[SG4] ordered Zr0.75Ti0.25O2 [No. 65], (0 1 0)-oriented surface, slab thickness = 10.2 Å (remark: doubtful: it includes the strain energy of another functional's geometry): surface energy σ = 0.95 J/m²
[SevenNet-0 (machine-learned potential)] IrBa3O7 [No. 127], (1 0 0)-oriented surface, slab thickness = 3.9 Å: surface energy σ = 0.45 J/m²